Simulation summary

crystal, case, theory, remark, isotropic ¹⁷⁷Hf hyperfine coupling a [MHz], axial ¹⁷⁷Hf hyperfine coupling b (A∥ = a + 2b) [MHz]
m-hafnium dioxide, "magnesium–nitrogen defect pair (Mg_Hf–N_O), charge +2, spin 1/2, on the O site with 3 Hf at a mean 2.08 Å, about C1 symmetry, nucleus: Hf with 7 O at 2.03 to 2.44 Å, 3.51 Å from the atom with the most spin", DD-PBE0 on HSE06 geometries, the isotropic part lacks core polarization, 5.91, 0.77